Computed values

Cr2SiO4 (Fddd) by r²SCANh => E_form -2.45 eV per atom